DFT results

[rVV10] MnC18N5H16O4 (space group P-1), +3% uniaxial strain along [001]: magnetic moment = 0.09 Bohr magnetons per atom
[WC] WCo4Al3 (space group #139): magnetic moment = 0.37 Bohr magnetons per atom
[rev-vdW-DF2] V2WMoS8 (space group #44): magnetic moment = 0.12 Bohr magnetons per atom
[DFT-HSE06] Co2Ni3Pt5Cu6 (space group #1), P1-ordered, unlike-pair fraction 59%: magnetic moment = 0.53 Bohr magnetons per atom
[mBEEF] K2MnGeF6 (space group #148), FM configuration: magnetic moment = 0.50 Bohr magnetons per atom
[DFT-HSE06] GdCuSTe (space group #166), +1% [0001] uniaxial strain: magnetic moment = 1.75 Bohr magnetons per atom
[DFT-PBEsol] Cr3Ru4Zn (space group #166): magnetic moment = 0.48 Bohr magnetons per atom
[rMS-RPBEl] ZnMn2TiO6 (space group #146): magnetic moment = 0.20 Bohr magnetons per atom
[DFT-r2SCAN] La2FePdGe4 (space group #38), spins antiparallel between neighbouring (100) planes: magnetic moment = 0.00 Bohr magnetons per atom
[optPBE-vdW] UCuGe (space group #187): magnetic moment = 0.95 Bohr magnetons per atom
[HSE03] TaRuCoGa (space group P-42m): magnetic moment = 0.26 Bohr magnetons per atom
[PBEsol+SOC] Cr2InC (space group #194): magnetic moment = 0.31 Bohr magnetons per atom